DFT results

4-layer GaSe with AbbA CaaC AbbA BaaB stacking (stacking order: bottom → top, anions: uppercase) was studied in rev-vdW-DF2 (remark: not checked against measurements), where its lattice constant (fixed at the monolayer value) equals 3.783 Å, its potential step ΔV (upper minus lower vacuum) equals -0.2 mV and its vertical 2D polarization (up is positive) equals -0.002 pC/m.

Within r²SCAN+rVV10, a bilayer of PtSSe (Se-Pt-S from the bottom) on GaS sliding from AbbA BcA to AbbA CaB stacking (bottom-up stacking notation, uppercase anions, strained into a commensurate 1×1 cell) (remark: not checked against measurements) is found to have a unit cell length a of 3.591 Å, an in-plane strain ε_xx = ε_yy of the GaS layer of 0.40 %, an in-plane biaxial strain of the PtSSe (Se-Pt-S, bottom to top) layer of -0.44 %, a magnitude of the electrostatic potential difference between the vacua on either side of a lone PtSSe layer on this lattice of 0.737 V, an electrostatic potential step change (top − bottom, in vacuum) of 75.5 mV and a switchable P_2D (half the absolute change in vertical dipole per area) of 0.334 pC/m.